Simulation summary

indium zinc oxide (amorphous, 1 In per 3 Zn), O vacancy (charge +1; the missing O was bonded to 2 In and 2 Zn; nearest metals In at 1.8 Å, Zn at 2.3 Å, In at 2.6 Å, Zn at 3.2 Å and Zn at 3.3 Å) | HSE06 on r2SCAN geometries (remark: not checked against measurements; a learned potential made the glass; it may ionize in a larger cell; this form is never the stable one in HSE06) | RMS field spread σB of the whole In, Ga and H EPR hyperfine pattern about its center of gravity: 450.7 mT | overall ESR hyperfine broadening from In, Ga and H nuclei (standard deviation σ, single dominant nucleus excluded): 16.2 mT | PR_spin (fraction of cell, ≈150 atoms): 0.038
InGaZnO₄ quenched into the amorphous state at 3 K ps⁻¹, O vacancy (charge +1; the missing O was bonded to 3 In and 1 Zn; nearest metals In at 2.1 Å, Zn at 2.2 Å, In at 2.6 Å, In at 3.1 Å and In at 3.3 Å) | r2SCAN meta-GGA (remark: not checked against measurements; a learned potential made the glass; it may ionize in a larger cell; this form is never the stable one in HSE06) | RMS field spread σB of the whole In, Ga and H EPR hyperfine pattern about its center of gravity: 276.2 mT | overall ESR hyperfine broadening from In, Ga and H nuclei (standard deviation σ, single dominant nucleus excluded): 76.3 mT | PR_spin (fraction of cell, ≈170 atoms): 0.124
amorphous Ga2O3, O vacancy (charge +1; the missing O was bonded to 3 Ga; nearest metals Ga at 1.7 Å, Ga at 2.3 Å, Ga at 3.1 Å, Ga at 3.3 Å and Ga at 3.6 Å) | LAK on r2SCAN geometries (remark: not checked against measurements; a learned potential made the glass; this form is never the stable one in HSE06) | RMS field spread σB of the whole In, Ga and H EPR hyperfine pattern about its center of gravity: 170.1 mT | overall ESR hyperfine broadening from In, Ga and H nuclei (standard deviation σ, single dominant nucleus excluded): 3.5 mT | PR_spin (fraction of cell, ≈180 atoms): 0.020
indium zinc oxide (amorphous, 1 In per 1 Zn), O vacancy (charge +1; the missing O was bonded to 1 In and 3 Zn; nearest metals In at 1.7 Å, Zn at 2.2 Å, Zn at 2.4 Å, Zn at 2.9 Å and Zn at 3.3 Å) | HSE06 on r2SCAN geometries (remark: not checked against measurements; a learned potential made the glass; it may ionize in a larger cell; this form is never the stable one in HSE06) | RMS field spread σB of the whole In, Ga and H EPR hyperfine pattern about its center of gravity: 400.6 mT | overall ESR hyperfine broadening from In, Ga and H nuclei (standard deviation σ, single dominant nucleus excluded): 8.8 mT | PR_spin (fraction of cell, ≈160 atoms): 0.044